r2SCAN+rVV10 gives a randomly mixed alloy of Cd₀.₇₅Ag₀.₂₅S [P6₃mc] a mean nearest neighbour distances (Cd–S) of 2.52 Å and a mean nearest neighbour distances (Ag–S) of 2.47 Å.
r2SCAN+rVV10 gives CaSb₂O₄ [C2/m] a volume of 16.4 Å³/atom.